First-principles data

CdSiAs2(11-20) slab (R3m), 6.1-Å-thick slab by PBE+D3(BJ) -> E_surf 0.48 J m⁻²
Sc3InAlN5(010) slab (Imm2), 6.7-Å-thick slab by revTPSS -> conduction band minimum below the vacuum level 2.92 eV
Au2O3(010) slab (Fdd2), 12.8-Å-thick slab by PBE+D4 -> IP 6.50 eV
Cd2SSe(010) slab (Pmc21), 21.9-Å-thick slab by HSE06@PBE -> IP 6.25 eV
diamond cubic Si(110) slab (Fd-3m), hydrogen-terminated film, 5.8 Å thick by DFT-LDA -> excess energy per unit surface area vs. the bulk and free H2 molecules 0.110 J m⁻²
VS2 (P-3m1), nanosheet, 1 ML by DFT (PBE) -> electron work function 5.42 eV
GeSi2N4 (P21/m), neutral Si interstitial, 28-atom simulation cell, with respect to the elemental phases by DFT (PBE) (remark: doubtful: it includes the strain energy of another functional's geometry) -> formation energy 3.68 eV
Ru2GeSi (P21), (100) surface, 14.4 Å film by PET-OMat-S (machine-learned potential) -> E_surf 1.79 J m⁻²
RbMgBO3 (P63/mmc), Zn substituting for B, 1 in 6 by PBEsol+D3(BJ) (remark: doubtful: it includes the strain energy of another functional's geometry) -> substitution energy 5.21 eV
2H-CuInO2 (P63/mmc), (11-20) surface, 8.4 Å film by DFT-LDA -> conduction band minimum below the vacuum level 4.85 eV
layered perovskite KLaTiO4(100) slab, 9.5-Å-thick slab by DFT (PBEsol) -> conduction band minimum below the vacuum level 1.97 eV
NbW2MoSi8(010) slab (Cmmm), 4.0-Å-thick slab by r2SCAN meta-GGA (remark: doubtful: it includes the strain energy of another functional's geometry) -> E_surf 2.42 J m⁻²